Simulation summary

GW (G0W0 from PBE) gives HfGeSi2O8 [Immm] a computed bandgap of 4.74 eV.

PBEsol predicts that orthorhombic Si$_2$GeO$_6$ [#21] (external pressure of 10 GPa) has a lattice constant a of 5.025 Å, a calculated density of 3.075 g/cm³, a mean nearest-neighbour (NN) spacing of 1.606 Å, a smallest first-neighbour distance of oxygen of 1.588 Å and a change in cell volume of -7.973 %.